## hexagonal CrPt3 intermetallic (P6_3/mmc, #194), spins 90° spiral
PBEsol results
net moment: 0.0 μB per atom
experiment: CrPt3 (Cu3Au type, Pm-3m): saturation moment per atom = 0.545 μB (0 K, ordered state)

## tetragonal copper tin oxide CuSn3O4 (I4mm, #107)
rVV10 results
remark: not the ground state
net moment: 0.1 μB per atom

## Tl2LiTiCl6 (P-3m1)
HSE06 results
net moment: 0.1 μB per atom

## tetragonal CrPd intermetallic (P4/mmm, #123)
SOGGA results
net moment: 0.0 μB per atom